TiN [Fm-3m], randomly placed H atoms on N sites, 12.0 per 100 lattice sites, or 24% of the N sites by r²SCAN on PBEsol geometries → density of states at the Fermi level 0.40 states/(eV atom)
gaseous CClBr2, name: dibromochloromethyl radical by binary-encounter-Bethe (BEB) theory on Hartree-Fock orbitals with an ωB97M-V threshold (remark: not checked against measurements) → total electron-impact ionization cross section at 10 eV 0.194 Å², total electron-impact ionization cross section at 12 eV 0.490 Å², total electron-impact ionization cross section at 15 eV 2.11 Å², total electron-impact ionization cross section at 20 eV 5.06 Å², total electron-impact ionization cross section at 30 eV 8.94 Å², total electron-impact ionization cross section at 50 eV 11.9 Å²
a-InGaZnO4 at a low density of 5.24 g/cm³, Ga atom (with a share of the trapped electrons; neighbours O at 1.91, 1.93 and 1.94 Å; nearest metal Zn at 2.57 Å; 1.86 Å from the defect) at an O vacancy (charge 0; the missing O was bonded to 1 In, 2 Ga and 1 Zn; nearest metals Zn at 1.7 Å, Ga at 1.8 Å, Ga at 1.9 Å, In at 2.5 Å and Zn at 3.7 Å) by DFT (r2SCAN) (remark: not checked against measurements; a learned potential made the glass; with the core hole its sign may differ) → initial-state Ga 1s binding-energy shift (relative to its element's mean in the defect-free film) 0.14 eV, initial-state Ga 1s binding-energy shift (relative to the same atom without the defect) 0.23 eV
H interstitial in amorphous In-Sn-O (In:Sn = 9:1), charge state -1, H forms a hydroxyl on an O with three In neighbours (2.05, 2.24, 2.25 Å), nearest other O 1.38 Å from H by DFT (r2SCAN) (remark: a learned potential made the glass; this method's wavenumbers just missed their lab check) → harmonic O-H stretch wavenumber 2302 cm-1, O-H bond length 1.038 Å, Bader charge of H 0.62 e